Calculated properties

1. orthorhombic Pt5Al3 (Cmmm): PBEsol Debye temperature derived from elastic moduli 320.6 K